Calculated properties

Task: estimate the r2SCAN molecular dynamics result for a recoil event initiated on the oxygen sublattice of Si2N2O (sinoite structure with c < b < a, coordination 2 Si, 200-atom supercell at 0 K, recoil ≈3° away from [001], 79° from the nearest bond vector, path missing the O atom 4.8 Å ahead by 0.2 Å, one trajectory with a 17.2 eV recoil).
Answer: number of N lattice sites left unoccupied 0.00, number of O lattice sites left unoccupied 1, number of Si lattice sites left unoccupied 0.00, number of displaced atoms remaining (interstitial, off-site or antisite) 1, N_repl (same-species replacements) 1 and final PKA displacement 4.6 angstrom